DFT results

silver antimony sulfide (AgSbS2) (space group Pnma, #62) (+0.5% biaxial strain in the (010) plane) was studied in HSE06, where its computed E_gap equals 1.96 eV. In the lab, unstrained AgSbS2 (phase not stated) shows a band gap of 1.72 eV. Pd2Au2Al (space group I4/mmm, #139) was studied in HSE03, where its density of states within about 0.2 eV of the Fermi energy equals 0.270 states/eV per atom.